Computed values

formula & symmetry & case & functional & result \\
\hline
tetragonal PbCdTe$_2$ & P$\bar{4}$m2 & - & HSE06 hybrid DFT & calculated E$_g$ 1.07 eV \\
rhombohedral RuBi$_2$AlO$_6$ & R$\bar{3}$ & - & BEEF-vdW & density of states N(E) averaged over approximately E$_F$ ± 0.2 eV 0.472 states/eV per atom; spin polarization near E$_F$ -96.33 %; highest spin magnetic moment among all atomic sites 0.744 Bohr magnetons \\
Mo2FePt9 & P4/mmm & - & HSE12 & V/N 15.1 Å³ per atom \\
Pb5SnSe6 & P-3m1 & +2% biaxial strain in the (11-20) plane & r2SCAN meta-GGA & calculated minimum direct energy gap 0.516 eV \\